crystal; symmetry; system; theory; result
AgCu; #156; under biaxial strain of -2.25% in the (11-20) plane; EAM (force field); "total energy per atom referenced to zero strain 8.278 meV/atom; half-trace of the in-plane stress tensor (compression negative) -3.605 GPa"
LiAlS2; #166; -; optB88-vdW; "hole effective mass m_h* harmonically averaged over directions 0.696 mₑ; G_VRH 48.51 GPa; polycrystalline Young's modulus (Hill) 116.3 GPa; stiffness matrix element C11 166.2 GPa; stiffness matrix element C12 39.06 GPa"
Ta2Nb2AsP3; C2; -3% uniaxial strain along [010]; optB86b-vdW; "total energy per atom referenced to zero strain 10.55 meV/atom; σ (uniaxial, tension positive) -6.764 GPa"
GeSiN2O; #8; uniaxial strain ε = +3% along [010]; PET-OMAD-S+D3(BJ) (machine-learned potential); "total energy per atom referenced to zero strain 7.078 meV/atom; σ (uniaxial, tension positive) 6.228 GPa"